DFT results

In the lab, O1 Sn1 (P4/nmm) shows a refractive index of 2.78 (at 589 nm). r²SCAN+rVV10 shifted to the HSE06 gap gives O1 Sn1 (space group I4/m) an ordinary index n<sub>o</sub> at 589 nm (E ⊥ c) of 2.47 and a n (E ∥ c, λ = 589 nm) of 2.90. r²SCAN shifted to the HSE06 gap predicts that F5 Rb2 Zn1 (space group P4/mmm) has an ordinary index n<sub>o</sub> at 589 nm (E ⊥ c) of 1.85 and a n (E ∥ c, λ = 589 nm) of 1.40.